Simulation summary

r2SCAN run on Ti solute at the Σ9(221)[1-10] STGB in fcc Ir, 1 solute atom per 0.89 nm² (remark: this method missed its lab check) finished: minimum segregation energy over all sites, relative to a substitutional site in bulk Ir (negative if bound) = -0.23 eV
r2SCAN run on Ta at the coincidence interface of Ir(111) with O-terminated α-quartz SiO2(0001), substituting on the most open Ir site, one solute atom per 0.83 nm², matched at 13:4 surface cells, rotated by 13.9°, SiO2 strained by -0.4% and -0.4% (remark: not checked against measurements; an idealized interface, with no sites tried inside the SiO2; the partner has distorted; may depend strongly on the coverage) finished: E_seg vs. substitutional solute in bulk Ir (E_seg < 0: segregation favored) = 0.03 eV
PBEsol run on manganese at the coincidence interface of iridium (111) with silicon-terminated 3C-SiC(111), areal solute density 1/0.77 nm⁻², commensurate 4:3 surface cells, θ = 30°, ε(SiC) = 1.9%, 1.9% (remark: not checked against measurements; an idealized interface, with no sites tried inside the SiC) finished: minimum segregation energy over all sites, relative to a substitutional site in bulk Ir (negative if bound) = -0.14 eV